Calculated properties

| Formula | Symmetry | Method | Mean electron mass [m_e] |
|---|---|---|---|
| yttrium zirconium fluoride (YZr3F15) | #15 | DFT (r2SCAN) | 9.60 |
| thallium calcium uranium selenide (Tl2CaUSe4) | #10 | r2SCAN+rVV10 | 1.60 |
| Al2TeSe4 | #87 | r2SCAN+rVV10 | 0.91 |
| neodymium orthoantimonate (NdSbO4) | #14 | DFT (r2SCAN) | 0.57 |
| ordered K1.5Na0.5ThO3 | #15 | DFT (r2SCAN) | 0.50 |
| MnSnP2O8 | #11 | r2SCAN+U | 0.63 |
| Er3Cu3Sb4 | I-43d | DFT (r2SCAN) | 0.27 |
| Ca2NI | #194 | DFT (r2SCAN) | 0.74 |